crystal; case; theory; remark; result
otherwise chlorine-terminated Ge(001) 2x1 surface; reaction SbH3(g) → SbH2* + H* (dissociative adsorption) at the two atoms of one dimer (bare Ge and bare Ge), 2.56 nm² simulation cell; transition-state theory on RPBE//r²SCAN+rVV10; r2SCAN+rVV10 missed its lab check on barriers; "log10 of the number of barrier crossings per second per free site from the gas at 1 Torr, 300 °C -0.4; log10 of the number of barrier crossings per second per free site from the gas at 1 Torr, 400 °C 0.0; log10 of the number of barrier crossings per second per free site from the gas at 1 Torr, 500 °C 0.3; log10 of the surface reaction rate constant in s⁻¹, starting from the adsorbed state, at 300 °C 7.0; log10 of the surface reaction rate constant in s⁻¹, starting from the adsorbed state, at 400 °C 7.8; log10 of the surface reaction rate constant in s⁻¹, starting from the adsorbed state, at 500 °C 8.5"
α-cristobalite SiO2(101) slab terminated by 4.9 single Si–OH groups per nm² of surface; etch step (*NH)Si(CH3)3 + H2O(g) → *NH2 + Si(CH3)3(OH)(g) (H2O breaking the last Si-N back bond), lateral cell size: 1.63 nm²; transition-state theory on RPBE//r²SCAN+rVV10; "r2SCAN+rVV10 missed its lab check on barriers; a lower path may exist"; "decadic logarithm of the barrier-crossing frequency per vacant site in s⁻¹ from the gas at 1 Torr and 25 °C -19.2; decadic logarithm of the barrier-crossing frequency per vacant site in s⁻¹ from the gas at 1 Torr and 250 °C -10.7; decadic logarithm of the barrier-crossing frequency per vacant site in s⁻¹ from the gas at 1 Torr and 600 °C -6.1; log10 k (k in s⁻¹, reaction from the adsorbed state, 25 °C) -11.5"
unpassivated GaN(10-10) surface; reaction H2 → H* + H* (dissociative adsorption), 0.99 nm² simulation cell; transition-state theory on RPBE//r²SCAN+rVV10; r2SCAN+rVV10 missed its lab check on barriers; "log10 of the number of barrier crossings per second per free site from the gas at 1 Torr, 100 °C 0.3; log10 of the number of barrier crossings per second per free site from the gas at 1 Torr, 200 °C 0.9; log10 of the number of barrier crossings per second per free site from the gas at 1 Torr, 300 °C 1.4; log10 of the number of barrier crossings per second per free site from the gas at 1 Torr, 400 °C 1.7"
otherwise hydrogen-terminated Ge(001) 2x1 surface; "reaction Ge2H6(g) → GeH3* + GeH3* (dissociative adsorption; GeH3 goes to the Ge atom and GeH3 to the P atom) at the two atoms of one dimer (bare Ge and bare P), 2.56 nm² simulation cell"; transition-state theory on HSE06-D3(BJ)//r²SCAN+rVV10; r2SCAN+rVV10 missed its lab check on barriers; "log10 of the number of barrier crossings per second per free site from the gas at 1 Torr, 300 °C 0.0; log10 of the number of barrier crossings per second per free site from the gas at 1 Torr, 400 °C 0.4; log10 of the number of barrier crossings per second per free site from the gas at 1 Torr, 500 °C 0.6; log10 of the surface reaction rate constant in s⁻¹, starting from the adsorbed state, at 300 °C 6.5; log10 of the surface reaction rate constant in s⁻¹, starting from the adsorbed state, at 400 °C 7.4; log10 of the surface reaction rate constant in s⁻¹, starting from the adsorbed state, at 500 °C 8.1"
hydrogen-terminated Si(110) surface with one H atom bonded to each topmost Si; "reaction Si-H* + Si2Cl6 → Si-Si(SiCl3)Cl2* + HCl (ligand exchange on a hydrogen-ended surface; SiCl3 = trichlorosilyl), computational cell spanning 1.25 nm^2"; transition-state theory on HSE06-D3(BJ)//r²SCAN+rVV10; not checked against measurements; "log10 of the number of barrier crossings per second per free site from the gas at 1 Torr and 100 °C -25.7; log10 of the number of barrier crossings per second per free site from the gas at 1 Torr and 200 °C -20.2; log10 of the number of barrier crossings per second per free site from the gas at 1 Torr and 300 °C -16.5; log10 of the number of barrier crossings per second per free site from the gas at 1 Torr and 400 °C -13.9; base-10 logarithm of the forward reaction rate constant (s⁻¹) from the adsorbed complex at 100 °C -20.0; base-10 logarithm of the forward reaction rate constant (s⁻¹) from the adsorbed complex at 200 °C -13.1"
a-Si3N4 (4.3 F nm⁻², 4.3 NH nm⁻²); etch step H(g) → H (on the site's neighbour N), with none of the surface's bonds parted (the first reaction of H• near the Si-N back bond (to *NH) of (*N)2(*NH)SiF), near the site: one N that starts bonded to H at 1.01, Si at 1.69 and Si at 1.71 Å, 1.16 nm² cell; transition-state theory on rev-vdW-DF2//r²SCAN+rVV10; "r2SCAN+rVV10 missed its lab check on barriers; another bond may react more easily; its edge-sharing tetrahedra may be unusually reactive; one patch of a glass that a learned potential made; one site of one small amorphous model; semilocal DFT tends to lower or remove radicals' barriers; the surface is metastable, as it has a lower form"; "decadic logarithm of the barrier-crossing frequency per vacant site in s⁻¹ from the gas at 1 Torr and 25 °C -3.3; decadic logarithm of the barrier-crossing frequency per vacant site in s⁻¹ from the gas at 1 Torr and 250 °C 0.2; decadic logarithm of the barrier-crossing frequency per vacant site in s⁻¹ from the gas at 1 Torr and 600 °C 2.0"
β-PbF2(111); ligand transfer F* + SiHCl(CH3)2 → Cl* + SiHF(CH3)2, which hands Cl to a top Pb atom (originally bonded to 7 F), 1.35 nm² cell; transition-state theory on rev-vdW-DF2//r²SCAN+rVV10; r2SCAN+rVV10 missed its lab check on barriers; "common logarithm of the reaction frequency per free site in s⁻¹ at 150 °C, gas supplied at 1 Torr -2.0; common logarithm of the reaction frequency per free site in s⁻¹ at 250 °C, gas supplied at 1 Torr -1.6; common logarithm of the reaction frequency per free site in s⁻¹ at 350 °C, gas supplied at 1 Torr -1.3; log10 of the surface reaction rate constant in s⁻¹ at 150 °C, from the adsorbed state 6.1; log10 of the surface reaction rate constant in s⁻¹ at 250 °C, from the adsorbed state 7.2; log10 of the surface reaction rate constant in s⁻¹ at 350 °C, from the adsorbed state 7.9"
H-terminated GaN(0001) apart from the reaction site; "reaction NH3(g) + CH3* → NH2* + CH4(g) (exchange with a surface group; the molecule's H atom bonds to the surface group's C atom, and the rest of the molecule stays on the surface) at a surface Al atom next to Ga, 0.75 ML H coverage, H on an adjacent Ga, 1.05 nm² surface cell"; transition-state theory on RPBE//r²SCAN+rVV10; not checked against measurements; "log10 of the number of barrier crossings per second per free site from the gas at 1 Torr, 700 °C 1.6; log10 of the number of barrier crossings per second per free site from the gas at 1 Torr, 900 °C 1.7; log10 of the number of barrier crossings per second per free site from the gas at 1 Torr, 1100 °C 1.8; log10 of the surface reaction rate constant in s⁻¹, starting from the adsorbed state, at 700 °C 7.2; log10 of the surface reaction rate constant in s⁻¹, starting from the adsorbed state, at 900 °C 8.2; log10 of the surface reaction rate constant in s⁻¹, starting from the adsorbed state, at 1100 °C 8.9"
Ge(001)-(2×1):H; reaction GaCH3(g) + H* → GaH(CH3)* (insertion in a surface bond) at a surface Sn atom next to Ge, 2.56 nm² simulation cell; transition-state theory on RPBE//r²SCAN+rVV10; not checked against measurements; "log10 of the number of barrier crossings per second per free site from the gas at 1 Torr, 300 °C -1.1; log10 of the number of barrier crossings per second per free site from the gas at 1 Torr, 400 °C -0.6; log10 of the number of barrier crossings per second per free site from the gas at 1 Torr, 500 °C -0.2"
otherwise clean GaAs(111)A 2×2 surface; "reaction H2(g) + CH3* → H* + CH4(g) (exchange with a surface group; the molecule's H atom bonds to the surface group's C atom, and the rest of the molecule stays on the surface) at a surface Ga atom, adjacent As-H group, surface supercell of 1.66 nm²"; transition-state theory on rev-vdW-DF2//r²SCAN+rVV10; not checked against measurements; "log10 of the number of barrier crossings per second per free site from the gas at 1 Torr, 400 °C -7.3; log10 of the number of barrier crossings per second per free site from the gas at 1 Torr, 550 °C -5.4; log10 of the number of barrier crossings per second per free site from the gas at 1 Torr, 700 °C -4.0"
otherwise H-covered diamond(001)-2×1; reaction H(g) + SiH2Cl* → SiH2* + HCl(g) (abstraction by a radical) at a surface C atom, adjacent C-H group, surface supercell of 1.01 nm²; transition-state theory on ωB97M-V//r²SCAN+rVV10; r2SCAN+rVV10 missed its lab check on barriers; "log10 of the number of barrier crossings per second per free site from the gas at 1 Torr, 700 °C 1.0; log10 of the number of barrier crossings per second per free site from the gas at 1 Torr, 900 °C 1.8; log10 of the number of barrier crossings per second per free site from the gas at 1 Torr, 1100 °C 2.4"
fluorinated monoclinic HfO2(-111), with 18.3 F per nm²; ligand transfer F* + SiF2Cl2 → Cl* + SiF3Cl, which hands Cl to a top Hf atom (originally bonded to 5 F and 3 O), 1.31 nm² cell; transition-state theory on HSE06-D3(BJ)//r²SCAN+rVV10; "r2SCAN+rVV10 missed its lab check on barriers; the barrier may be largely the molecule's release from another site; the products lie above the transition state; the starting site has a lower form; the surface is metastable, as it has a lower form"; "common logarithm of the reaction frequency per free site in s⁻¹ at 150 °C, gas supplied at 1 Torr -7.0; common logarithm of the reaction frequency per free site in s⁻¹ at 250 °C, gas supplied at 1 Torr -5.7; common logarithm of the reaction frequency per free site in s⁻¹ at 350 °C, gas supplied at 1 Torr -4.8; log10 of the surface reaction rate constant in s⁻¹ at 150 °C, from the adsorbed state -1.5; log10 of the surface reaction rate constant in s⁻¹ at 250 °C, from the adsorbed state 1.0; log10 of the surface reaction rate constant in s⁻¹ at 350 °C, from the adsorbed state 2.7"
clean mixed-dimer InP(001)-(2×4) surface; "reaction CCl4(g) → CCl3* + Cl* (dissociative adsorption; CCl3 goes to the P atom and Cl to the In atom) at the two atoms of one dimer (bare In and bare P), 2.77 nm² simulation cell"; transition-state theory on rev-vdW-DF2//r²SCAN+rVV10; r2SCAN+rVV10 missed its lab check on barriers; "log10 of the number of barrier crossings per second per free site from the gas at 1 Torr, 400 °C 2.5; log10 of the number of barrier crossings per second per free site from the gas at 1 Torr, 550 °C 2.6; log10 of the number of barrier crossings per second per free site from the gas at 1 Torr, 700 °C 2.7; log10 of the surface reaction rate constant in s⁻¹, starting from the adsorbed state, at 400 °C 10.7; log10 of the surface reaction rate constant in s⁻¹, starting from the adsorbed state, at 550 °C 11.1; log10 of the surface reaction rate constant in s⁻¹, starting from the adsorbed state, at 700 °C 11.4"
amorphous-phase Al2O3, θ(F) = 7.2 nm⁻²; ligand transfer F* + HI → I* + HF, which hands I to a top Al atom (originally bonded to 2 O and 2 F), in-plane supercell area: 1.11 nm2; transition-state theory on ωB97M-V//r²SCAN+rVV10; "r2SCAN+rVV10 missed its lab check on barriers; a lower path may exist; one patch of a glass that a learned potential made; the barrier may be largely the molecule's release from another site; the surface is metastable, as it has a lower form"; "common logarithm of the reaction frequency per free site in s⁻¹ at 150 °C, gas supplied at 1 Torr -3.2; common logarithm of the reaction frequency per free site in s⁻¹ at 250 °C, gas supplied at 1 Torr -2.2; common logarithm of the reaction frequency per free site in s⁻¹ at 350 °C, gas supplied at 1 Torr -1.4; log10 of the surface reaction rate constant in s⁻¹ at 150 °C, from the adsorbed state 0.7; log10 of the surface reaction rate constant in s⁻¹ at 250 °C, from the adsorbed state 2.9; log10 of the surface reaction rate constant in s⁻¹ at 350 °C, from the adsorbed state 4.4"
AlN(10-10), with one NH2 on each top Al and one H on each top N; "reaction N-AlMe2* + NH2 → N-AlMe(NH2)* + Me (ligand's substitution by a radical; following N-H* + AlMe3 → N-AlMe2* + CH4; the grafted Al is bonded to one N and one NH2 of the surface), 0.93 nm² cell"; transition-state theory on HSE06-D3(BJ)//r²SCAN+rVV10; not checked against measurements; "log10 of the number of barrier crossings per second per free site from the gas at 1 Torr, 100 °C -8.4; log10 of the number of barrier crossings per second per free site from the gas at 1 Torr, 200 °C -6.0; log10 of the number of barrier crossings per second per free site from the gas at 1 Torr, 300 °C -4.5; log10 of the number of barrier crossings per second per free site from the gas at 1 Torr, 400 °C -3.4; log10 of the surface reaction rate constant in s⁻¹, starting from the adsorbed state, at 100 °C -2.3; log10 of the surface reaction rate constant in s⁻¹, starting from the adsorbed state, at 200 °C 0.7"
HfF4(100); "ligand transfer F* + SiCl4 → Cl* + SiFCl3, which hands Cl to a top Hf atom (originally bonded to 6 F; already with 1 Cl in place of as many F), 1.52 nm² cell"; transition-state theory on r²SCAN+rVV10; this method missed its lab check on barriers; "common logarithm of the reaction frequency per free site in s⁻¹ at 150 °C, gas supplied at 1 Torr -3.9; common logarithm of the reaction frequency per free site in s⁻¹ at 250 °C, gas supplied at 1 Torr -3.1; common logarithm of the reaction frequency per free site in s⁻¹ at 350 °C, gas supplied at 1 Torr -2.6; log10 of the surface reaction rate constant in s⁻¹ at 150 °C, from the adsorbed state 1.3; log10 of the surface reaction rate constant in s⁻¹ at 250 °C, from the adsorbed state 3.2; log10 of the surface reaction rate constant in s⁻¹ at 350 °C, from the adsorbed state 4.6"
clean NiO(100) slab; etch step CF3I(g) → CF3 (near the surface, with no covalent bond to it) + I (on 2 Ni) (CF3I breaking its C-I bond), in-plane supercell area: 1.38 nm2; transition-state theory on rev-vdW-DF2//r²SCAN+rVV10; "not checked against measurements; a structure isn't fully relaxed; its electronic state is in doubt; no Hubbard U"; "common logarithm of the reaction frequency per free site in s⁻¹ at 25 °C, gas supplied at 1 Torr -2.9; common logarithm of the reaction frequency per free site in s⁻¹ at 250 °C, gas supplied at 1 Torr -0.8; common logarithm of the reaction frequency per free site in s⁻¹ at 600 °C, gas supplied at 1 Torr 0.5; log10 of the surface reaction rate constant in s⁻¹ at 25 °C, from the adsorbed state 0.6; log10 of the surface reaction rate constant in s⁻¹ at 250 °C, from the adsorbed state 6.1; log10 of the surface reaction rate constant in s⁻¹ at 600 °C, from the adsorbed state 9.0"